When LaRh₂Al₃ (Cmcm, orthorhombic) is calculated with r2SCAN, the formation energy from the elements is -0.92 eV per atom.

We ran r2SCAN on Hf₄SnC₃ (P6₃/mmc, hexagonal) and found that its net magnetic moment μ is 0.00 μB per atom.

When Sr₂Mg₁₂Ag₇ (P-6, hexagonal) is calculated with r²SCAN+rVV10, the ρ is 4.34 g/cm3, the E_hull (compound itself excluded from the hull) is 40 meV atom⁻¹, the E_coh is 2.42 eV per atom and the Fermi-level density of states is 0.44 per eV per atom.

When a neutral Ho vacancy defect in HoPt₂Si (Pnma, orthorhombic) is calculated with r2SCAN (remark: 4f moments left out), the net magnetic moment of the vacancy supercell relative to the pristine supercell is 0.00 Bohr magnetons.